DFT results

AlB2N2Sb (Cm) / rVV10 / mean distance d_avg of the 2 nearest atoms from the Sb site: 2.254 angstrom